Formula	Symmetry	System	Method	Remark	Result
cubic GaAl<sub>3</sub>P<sub>4</sub>	P-43m	silver on the gallium site, an ordered alloy	HSE	-	zero-phonon energy for electron capture at a centre of charge -1 1.09 eV; Franck-Condon shift d<sub>FC</sub> for capture of an electron by a center of charge -1 0.18 eV; mean phonon energy ħω for electron capture at q = -1 38 meV; lower-bound Huang-Rhys factor for capture of an electron by the defect with charge -1 4.8; classical activation energy for non-radiative electron capture by a centre of charge -1 1.13 eV; peak emission energy E<sub>em</sub> for electron capture at charge -1 (if radiative) 0.91 eV
orthorhombic MgZnO<sub>2</sub>	Pmc2<sub>1</sub>	cerium on the magnesium site, an ordered alloy	HSE	not checked against measurements	zero-phonon energy for electron capture at a centre of charge +2 2.04 eV; Franck-Condon shift d<sub>FC</sub> for capture of an electron by a center of charge +2 1.13 eV; mean phonon energy ħω for electron capture at q = +2 76 meV; lower-bound Huang-Rhys factor for capture of an electron by the defect with charge +2 14.8; classical activation energy for non-radiative electron capture by a centre of charge +2 0.18 eV; peak emission energy E<sub>em</sub> for electron capture at charge +2 (if radiative) 0.91 eV
2H-MoTe2	P63/mmc	interstitial Al	HSE	a lower state may be missing; may be too deep; this method missed its lab check on levels	zero-phonon energy for electron capture at a centre of charge 0 0.80 eV; Franck-Condon shift d<sub>FC</sub> for capture of an electron by a center of charge 0 0.04 eV; peak emission energy E<sub>em</sub> for electron capture at charge 0 (if radiative) 0.76 eV; FWHM at 300 K of the luminescence from electron capture by a centre of charge 0 0.11 eV